DFT results

With r2SCAN+rVV10, we obtain for CoC (space group P-3m1) an E$_{f}$ of 0.05 eV/atom.